formula  space group  case  method  remark  result
amorphous 4:2:3 indium-gallium-zinc oxide  -  Zn atom (with a share of the trapped electrons; neighbours O at 1.86, 2.00 and 2.21 Å; nearest metal In at 2.60 Å; 1.64 Å from the defect) at an O vacancy holding one H (charge -1; as H on metal; the missing O was bonded to 1 In, 1 Ga and 2 Zn; nearest metals Zn at 1.6 Å, In at 2.0 Å, In at 2.2 Å, Zn at 2.3 Å and Ga at 3.0 Å)  LAK on r2SCAN geometries  such values missed their lab check; a learned potential made the glass; it may ionize in a larger cell; metals trap two of the electrons, and in HSE06 such forms are almost never as stable as charge +1; the sign means little, as η is near 1  electric quadrupole interaction constant C_Q(⁶⁷Zn) -26.5 MHz; quadrupole asymmetry parameter η 0.94
dissociative attachment of a free electron to NbFCl4 (gas phase, products NbCl4⁻ and F)  -  -  PBE0-D3(BJ)//ωB97X-D3(BJ)  not checked against measurements  minimum energy thermochemically required for the reaction at 0 K 1.86 eV
amorphous SiO2 with 4.1 OH per nm²  -  reaction Ru(tmm)(CO)3 → Ru(tmm)(CO)2* + CO (Ru(tmm)(CO)3 = tricarbonyl(trimethylenemethane)ruthenium) at a full inhibitor layer of (dimethylamino)trimethylsilane (bound by SiMe3(NMe2) + H* → SiC3H9* + C2H7N; 2.8 per nm²), less one molecule per cell,, 1.45 nm² cell, gas at 10 Pa  transition-state theory on HSE06-D3(BJ)//r2SCAN+rVV10  not checked against measurements; one patch of a glass that a learned potential made; the slab has a lower form; with estimated vibrations  Arrhenius activation energy of the reaction from the adsorbed state at 250 °C 1.85 eV; log10(k/s⁻¹) from the adsorbed state at 250 °C -5.9; log k_b (base 10, backward reaction, s⁻¹) at 250 °C 8.1; Arrhenius activation energy for desorption of the gaseous product at 250 °C 0.25 eV; log10(k_des/s⁻¹) of the gaseous product at 250 °C 12.8; decadic logarithm of the reaction probability per incident molecule at 250 °C -18.4
BaCu6As2  P4/mmm  crystal structure from r2SCAN  r2SCAN + SOC + Boltzmann transport with a constant mean free path  the same calculation in r2SCAN missed its lab check  apparent charge-carrier density from the modulus of the mean Hall constant at 295 K 2.15 ×10²² cm⁻³; μ_H(295 K) per nm of mean free path 1.67 cm² V⁻¹ s⁻¹
SiH3OC(CH3)(CHC(CH3)(O))* → acac* + SiH3* on the Si-terminated NiSi2(111) surface  -  acac: acetylacetonate  harmonic transition-state theory on r2SCAN+rVV10//rev-vdW-DF2  the same calculation in rev-vdW-DF2 missed its lab check on barriers  log10 k_b (s⁻¹ per site, unit coverages) at 300 °C 2.2; common logarithm of the reaction probability per molecule striking the surface from the gas at 300 °C 0.0
polar orthorhombic (Pca21) Hf0.5Zr0.5O2 with Sc on 12.5% of the cation sites and compensating vacancies on 3.12% of the O sites  -  (111) film at 0% biaxial strain, one quasi-random Hf14Zr14Sc4O62 cell  r2SCAN+rVV10  -  mean Bader charge on Sc atoms 2.12 e; mean Bader charge on Hf atoms 2.72 e; mean Bader charge on Zr atoms 2.68 e; mean Bader charge on O atoms -1.36 e
amorphous 1:4:1 indium-gallium-zinc oxide  -  O atom (neighbours Ga at 1.82 Å (which has 3 O), Ga at 1.85 Å (4 O), Zn at 2.10 Å (5 O); 3.15 Å from the defect) at an O vacancy (charge +1; the missing O was bonded to 3 Ga; nearest metals Ga at 1.7 Å, Ga at 1.9 Å, Ga at 2.6 Å, Zn at 3.4 Å and Ga at 3.4 Å)  HSE06 on r2SCAN geometries  not checked against measurements; a learned potential made the glass; this form is never the stable one in HSE06  ¹⁷O Fermi contact term -15.7 MHz; smallest-magnitude principal component of the oxygen-17 hyperfine interaction -2.0 MHz; principal ¹⁷O hyperfine coupling constant of intermediate magnitude -2.1 MHz; ¹⁷O hyperfine principal value (largest in magnitude) -43.0 MHz
monoclinic hafnium oxide  -  Ni-on-Hf substitution (Ni_Hf), total magnetic moment 2 μB for q = -2 and 1 μB for q = -3  DD-r2SCAN  -  generalized coordinate change ΔQ, charge states -2/-3 7.55 amu^½ Å; largest atomic displacement between the -2 and -3 charge states 0.89 Å
splitting of adsorbed SiBrCl into adsorbed SiCl and one bromine adatom on the silicon-terminated (210) face of HfSi (axis lengths b < c < a)  -  -  optB88-vdW//rev-vdW-DF2  the same calculation in rev-vdW-DF2 missed its lab check  barrier height from the adsorbed reactant to the transition state 0.06 eV
beta-silicon nitride  -  complex of a N vacancy and an O-on-N substitution (V_N–O_N), charge state 0, C1 symmetry, close to Cs  r²SCAN  -  mean separation of the defect's oxygen atom from 2 neighbouring silicon atoms 1.655 Å; net μ_spin 0 Bohr magnetons
the gas-phase dissociative electron attachment e⁻ + Al(iPr) → Al⁻ + iPr  -  -  r2SCAN-D4//ωB97X-D3(BJ)  not checked against measurements  minimum energy thermochemically required for the reaction at 0 K 1.67 eV
reaction Co(O2CH)(g) + e⁻ → Co⁺(g) + O2CH⁻(g) + e⁻  -  -  r2SCAN-D4//ωB97X-D3(BJ)  not checked against measurements; the double hybrid and the other functionals disagree  minimum energy thermochemically required for the reaction at 0 K 8.44 eV
β-gallium oxide  -  C-on-O substitution (C_O), O site, CN = 3 (Ga), d_avg = 1.91 Å, M = 1 μB (q = +3), 0 μB (q = +2), metastable at q = +3  HSE06 + one-dimensional multiphonon theory  it has rearranged away from the named sites; one charge is never the lowest (negative U); from an extrapolated curve; other routes probably dominate; such values missed their lab check badly, and real capture can be far faster  σ_n (direct multiphonon, 300 K, q = +3) 1.2e-16 cm²; σ_n (direct multiphonon, 150 K, q = +3) 5e-17 cm²; σ_n (direct multiphonon, 450 K, q = +3) 2.8e-16 cm²; direct multiphonon electron capture coefficient at 300 K for the defect in charge state +3 2.8e-09 cm³/s; E_a of the electron capture cross section around 300 K, defect initially in charge state +3 0.05 eV
CoSi2(111) without adsorbates, its outer trilayer consisting of one Co plane between two Si planes  -  B atom (in B2H5; bonded to 4 H and B) of reacted B2H6 (split into B2H5 (on Co and Si) and H (on Co)), adsorbate coverage of 0.91 per nm²  r2SCAN+rVV10  other products may be lower  B-H bond length (min) 1.19 Å; longest B-H bond distance 1.33 Å; bond length d(B-B) 1.74 Å; z − z(top heavy atom of the adsorbate-free surface) 3.2 Å
cleavage of adsorbed SiH3I into adsorbed SiH3 and one I adatom on the Si-terminated (021) face of TiSi2 in the C49 structure (lattice constants ordered a < c < b)  -  -  r2SCAN+rVV10//rev-vdW-DF2  the same calculation in rev-vdW-DF2 missed its lab check; it probably has a faster way to split; the saddle is mainly another motion than the bond's breaking; further bonds break past the saddle  barrier height from the adsorbed reactant to the transition state 0.00 eV; apparent activation barrier, referenced to the gas-phase reactant -0.37 eV
Cu at the Ir(111)/β-Si3N4(0001) coincidence interface  -  solute in place of Ir, 0.9 Å away from the interface plane, areal density one solute per 1.60 nm², 25:3 cell matching, rotation angle 30°, Si3N4 in-plane strains of 3.2% and 3.2%  r²SCAN  not checked against measurements; an idealized interface, with no sites tried inside the Si3N4  segregation energy ΔE_seg from a bulk Ir substitutional site (negative if bound) -0.47 eV
additional B atom in a-MoN  -  in one cell, at the most stable site, with nearby atoms N 1.42, N 1.44, N 1.48, Mo 2.41, Mo 2.55, Mo 2.66 Å away  r²SCAN  a learned potential made the glass  partial charge on boron from Bader analysis 2.17 e; estimated boron partial volume v_B 6.3 Å3; max. displacement u_max of the host atoms (reached by N) 0.85 Å
amorphous gallium-zinc oxide (1:2 Ga:Zn)  -  Ga atom (neighbours O at 1.84, 1.85 and 1.89 Å; nearest metal Zn at 2.61 Å; 1.78 Å from the defect) with the most spin in its sphere at an O vacancy (charge +1; the missing O was bonded to 1 Ga and 2 Zn; nearest metals Zn at 1.6 Å, Ga at 1.8 Å, Zn at 2.4 Å, Ga at 3.2 Å and Zn at 3.4 Å)  HSE06 on r2SCAN geometries  not checked against measurements; a learned potential made the glass; this method's Ga and In couplings were 30 to 70% too small in two measured radicals; the isotropic part lacks core polarization; this form is never the stable one in HSE06  isotropic average Tr(A)/3 of the ⁶⁹Ga hyperfine tensor 1410 MHz; smallest-magnitude principal value of the ⁶⁹Ga hyperfine tensor 1341 MHz; ⁶⁹Ga hyperfine tensor eigenvalue of second-largest magnitude 1346 MHz; largest-magnitude principal component of the gallium-69 hyperfine interaction 1543 MHz
MoH2 on the Mo/Si-terminated (110) surface of tetragonal MoSi2  -  -  RPBE//rev-vdW-DF2  the same calculation in rev-vdW-DF2 missed its lab check  formation energy relative to Mo(s) and H2(g) 0.50 eV
decomposition of surface-bound SiH2 to surface-bound SiH and hydrogen adatom on Rh(111)  -  -  harmonic transition-state theory on rev-vdW-DF2  this method missed its lab check on barriers; further bonds break past the saddle  log10 k_b (s⁻¹ per site, unit coverages) at 300 °C 9.4
gaseous SnCl3(NHEt)  -  -  PBE0-D3(BJ)  -  shortest Sn-Cl bond length (center to ligand) 2.305 Å; longest center-to-ligand Sn-Cl distance 2.317 Å; R(Sn-N), central atom-ligand 1.998 Å; IAO net atomic charge on the central tin atom 1.35 e; QTAIM atomic charge q(Sn) at the central atom 2.08 e
isolated neutral Ge–Ba atom pair  -  lowest potential curve found, separated-atom asymptote set to zero  scalar-relativistic Hartree-Fock  not checked against measurements  interatomic potential at 2.2 Å 2.727 eV; interatomic potential at 2.4 Å 0.879 eV; interatomic potential at 2.6 Å -0.439 eV
hexagonal lanthanum oxide  -  Ni-on-La substitution (Ni_La), chemical potentials referenced to the elemental phases  r2SCAN with HSE06 band edges  not checked against measurements  midgap formation energy 7.27 eV; ground-state defect charge for E_F − E_V = E_g/2 -1 e
cluster of 6 copper atoms on a (100)-oriented Si0.5Ge0.5 substrate whose (2×1) surface is passivated with one H per dimer atom  -  minimum-energy configuration found, non-reacted with the surface  r2SCAN+rVV10  this method missed its lab check; an atom lies within the surface; includes the cost of raising sunken adatoms to the surface; a larger cell may hold a lower, longer shape; rests on an intact structure that is metastable against reacting with the surface  E_b = [n E_adatom/slab − E_cluster/slab − (n − 1) E_slab]/n 0.71 eV; detachment energy of one atom to an isolated adatom 0.85 eV
the reactant complex of the gas-phase protolysis IrCl(CO)3 + HCOOH → Ir(HCOO)(CO)3 + HCl  -  singlet  ωB97X-D3(BJ)  -  Ir-Cl internuclear distance for the bond broken in going from reactants to products 2.35 Å; Mayer bond order (MBO) of the Ir–Cl bond cleaved during the reaction 0.66; H-O internuclear distance for the bond broken in going from reactants to products 0.99 Å; Mayer bond order (MBO) of the H–O bond cleaved during the reaction 0.90; separation of the iridium and oxygen atoms between which the reaction forms a bond 3.38 Å; iridium-oxygen bond order from Mayer analysis for the bond that the reaction forms 0.03
amorphous In-Ga-Zn oxide (In:Ga:Zn = 1:2:1)  -  Zn atom (bonded to 4 O; 3.53 Å from the defect) at an O vacancy holding one H (charge +1; as H on metal; the missing O was bonded to 1 In, 1 Ga and 1 Zn; nearest metals Ga at 1.7 Å, Zn at 1.9 Å, In at 2.9 Å, Zn at 3.5 Å and Ga at 3.5 Å)  r²SCAN  not checked against measurements; a learned potential made the glass; includes a lasting rearrangement of the glass; without the cell's charged background, about 0.2 eV higher per unit of positive charge; with the core hole its sign may differ  Zn 1s binding energy shift without final-state effects, relative to the Zn average in the defect-free film 0.30 eV; initial-state ΔBE(Zn 1s) vs. the same atom without the defect -0.05 eV
amorphous 2:1:2 indium-gallium-zinc oxide  -  O atom (bonded to 2 In and 1 Zn; to 2 In and 2 Zn without the defect; 3.62 Å from the defect) at an O vacancy holding two H (charge +2; as one H on metal and a hydroxyl; the missing O was bonded to 1 In, 1 Ga and 2 Zn; nearest metals Zn at 1.8 Å, Zn at 2.0 Å, Ga at 2.2 Å, In at 2.9 Å and Zn at 3.3 Å)  r²SCAN  such values missed their lab check; a learned potential made the glass  C_Q(¹⁷O) 4.70 MHz; quadrupole asymmetry parameter η 0.28
bare W(110)  -  reaction Hf(OiPr)4 → Hf(OiPr)3* + OiPr* (Hf(OiPr)4 = tetraisopropoxohafnium) at a full inhibitor layer of (dimethylamino)trimethylsilane (bound by SiMe3(NMe2) → SiC5H14N* + ½ H2; 2.0 per nm²), 1.48 nm² cell  r2SCAN+rVV10  not checked against measurements; the inhibitors move aside, over an unknown barrier  E_TS − E(separated reactants) 2.22 eV; barrier height measured from the adsorbed state 3.06 eV; increase in TS energy caused by the inhibitor, relative to the uninhibited surface, each at its best site 5.70 eV
low-density non-crystalline InGaZnO4 (mass density 5.24 g/cm³)  -  O atom (bonded to 2 In and 1 Ga; 3.68 Å from the defect) at an O vacancy (charge +2; the missing O was bonded to 3 In and 1 Zn; nearest metals In at 2.4 Å, In at 2.6 Å, Zn at 2.8 Å, In at 3.2 Å and Zn at 3.3 Å)  r²SCAN  not checked against measurements; a learned potential made the glass; includes a lasting rearrangement of the glass; without the cell's charged background, about 0.2 eV higher per unit of positive charge; with the core hole its sign may differ  O 1s binding energy shift without final-state effects, relative to the O average in the defect-free film 0.32 eV; initial-state ΔBE(O 1s) vs. the same atom without the defect 0.07 eV
amorphous gallium-zinc oxide (5:1 Ga:Zn)  -  Ga atom (bonded to 4 O; 3.85 Å from the defect) at an O vacancy holding one H (charge +1; as H on metal; the missing O was bonded to 3 Ga; nearest metals Ga at 1.8 Å, Ga at 2.2 Å, Ga at 2.4 Å, Ga at 3.3 Å and Ga at 3.5 Å)  r²SCAN  such values missed their lab check; a learned potential made the glass  ⁷¹Ga quadrupolar coupling constant C_Q 22.2 MHz; quadrupole asymmetry parameter η 0.74
H loss from cyclo[C(O)CHCHCHCHCHCHCH]* to the surface, giving cyclo[C(O)CCHCHCHCHCHCH]* + H*, on Cu(111)  -  -  rev-vdW-DF2  this method missed its lab check  barrier height from the adsorbed reactant to the transition state 1.37 eV
TaPd2  Immm  (011)-oriented single crystal, current in the (011) plane at 90° to [100], completely diffuse boundary scattering at the surfaces  r2SCAN + a Boltzmann size-effect model  not checked against measurements; its bulk resistivity comes from a calculation that missed its lab check  ρ_film (5 nm, 295 K) 52.8 uOhm cm; ρ_film (10 nm, 295 K) 40.1 uOhm cm; ρ_film (20 nm, 295 K) 33.3 uOhm cm